{"compound": "O vacancy beside 2 Al dopants that replace 2 Hf near the m-HfO2(001)/amorphous SiO2 interface", "system": "within monoclinic HfO2, 0.2 Å away from interface no. 1", "method": "TASK", "remark": "one site in one model; shallow levels aren't counted; a nearby site is lower; a lower state of another sort isn't counted; includes a wider rearrangement of the stack", "stable charge with the Fermi level at the VBM of monoclinic HfO2 [e]": 1, "stable charge with the Fermi level at the CBM of monoclinic HfO2 [e]": -2}